Calculated properties

Formula, Space group, Method, Spin splitting at the valence edge in HSE06 [meV], Valley splitting of the valence edge in HSE06 [meV]
Hg2PbSeS2, C2, HSE06 with spin-orbit coupling, 36, 0.000